DFT results

transition-state theory on rev-vdW-DF2//r²SCAN+rVV10 run on surface-hydroxylated (-111)-oriented monoclinic HfO2 carrying 2.3 terminally bound and 2.3 bridged OH per nm², reaction O-H* + MoCl5 → O-MoCl4* + HCl (with that O pulled off the surface), 1.31 nm² supercell, gas pressure 10 Pa (remark: this method missed its lab check on sticking probabilities; a lower path may exist; includes a rearrangement of the surface; other bonds change too; with estimated vibrations) finished: log10 of the net rate per site in s⁻¹, ignoring competing reactions (150 °C) = -1.9, log10 of the net rate per site in s⁻¹, ignoring competing reactions (250 °C) = 0.9, log10 of the net rate per site in s⁻¹, ignoring competing reactions (350 °C) = 2.8, log10 of the net rate per site in s⁻¹, ignoring competing reactions (450 °C) = 3.9
transition-state theory on HSE06-D3(BJ)//r²SCAN+rVV10 run on amorphous SiO2 film surface with an areal OH density of 4.1/nm², reaction O-H* + Ru(EtCp)(NC4H4) → O-Ru(EtCp)* + pyrrole (Ru(EtCp)(NC4H4) = (ethylcyclopentadienyl)(pyrrolyl)ruthenium) at a full inhibitor layer of (dimethylamino)trimethylsilane (bound by SiMe3(NMe2) + H* → SiC3H9* + C2H7N; 2.8 per nm²), 1.45 nm² supercell, gas pressure 10 Pa (remark: not checked against measurements; one patch of a glass that a learned potential made; the slab has a lower form; with estimated vibrations) finished: log10 of the net rate per site in s⁻¹, ignoring competing reactions (150 °C) = -10.7, log10 of the net rate per site in s⁻¹, ignoring competing reactions (250 °C) = -8.0, log10 of the net rate per site in s⁻¹, ignoring competing reactions (350 °C) = -6.1
transition-state theory on r²SCAN+rVV10 run on TiN (100), bare, reaction Co(iPr-amd)2 → C16H33CoN4* + H* (by C-H scission, with the H going to the surface's N; Co(iPr-amd)2 = bis(N,N'-diisopropylacetamidinato)cobalt), 1.78 nm² supercell, gas pressure 10 Pa (remark: this method missed its lab check on sticking probabilities; the adsorbed molecule has a nearly broken bond; the product can fall back, so it assumes a further step that takes 1 s) finished: log10 of the net rate per site in s⁻¹, ignoring competing reactions (150 °C) = -16.6, log10 of the net rate per site in s⁻¹, ignoring competing reactions (250 °C) = -13.8, log10 of the net rate per site in s⁻¹, ignoring competing reactions (350 °C) = -11.8, log10 of the net rate per site in s⁻¹, ignoring competing reactions (450 °C) = -10.5
transition-state theory on optB88-vdW//r²SCAN+rVV10 run on W(110), with half a layer of O in threefold hollows (2×1), reaction Ru(tmm)(CO)3 → Ru(tmm)(CO)2* + CO* (Ru(tmm)(CO)3 = tricarbonyl(trimethylenemethane)ruthenium) at a full inhibitor layer of (dimethylamino)trimethylsilane (bound by SiMe3(NMe2) → SiC3H9* + C2H6N*; 1.2 per nm²), less one molecule per cell,, 1.70 nm² cell, gas at 10 Pa (remark: not checked against measurements; from a constrained structure, not a true saddle; other bonds change too; the product can fall back, so it assumes a further step that takes 1 s; the top may be a constrained point on the way into the layer; with estimated vibrations) finished: log10 of the net rate per site in s⁻¹, ignoring competing reactions (150 °C) = -10.9, log10 of the net rate per site in s⁻¹, ignoring competing reactions (250 °C) = -11.8, log10 of the net rate per site in s⁻¹, ignoring competing reactions (350 °C) = -12.4
transition-state theory on optB88-vdW//r²SCAN+rVV10 run on clean (111) facet of Cu, reaction Ru(EtCp)2 → Ru(EtCp)* + EtCp* (Ru(EtCp)2 = bis(ethylcyclopentadienyl)ruthenium) at a full inhibitor layer of 1-hexene (bound by BuCHCH2 → C6H11* + ½ H2; 2.7 per nm²), less one molecule per cell,, 1.48 nm² supercell, gas pressure 10 Pa (remark: not checked against measurements; from a constrained structure, not a true saddle; the inhibitors move aside, over an unknown barrier; the product can fall back, so it assumes a further step that takes 1 s; with estimated vibrations) finished: log10 of the net rate per site in s⁻¹, ignoring competing reactions (150 °C) = -21.8, log10 of the net rate per site in s⁻¹, ignoring competing reactions (250 °C) = -18.9, log10 of the net rate per site in s⁻¹, ignoring competing reactions (350 °C) = -17.9
transition-state theory on rev-vdW-DF2//r²SCAN+rVV10 run on clean (0001) facet of Ru, reaction Si(OH)(OtBu)3 → C12H27O4Si* + H* (by O-H scission; Si(OH)(OtBu)3 = tris(tert-butoxy)(hydroxy)silane) at a full inhibitor layer of (dimethylamino)trimethylsilane (bound by SiMe3(NMe2) → SiC5H14N* + ½ H2; 1.9 per nm²), less one molecule per cell,, 1.57 nm² supercell, gas pressure 10 Pa (remark: not checked against measurements; an unconfirmed saddle; assumes that the H is carried off; with estimated vibrations) finished: log10 of the net rate per site in s⁻¹, ignoring competing reactions (150 °C) = 4.2, log10 of the net rate per site in s⁻¹, ignoring competing reactions (250 °C) = 4.0, log10 of the net rate per site in s⁻¹, ignoring competing reactions (350 °C) = 3.5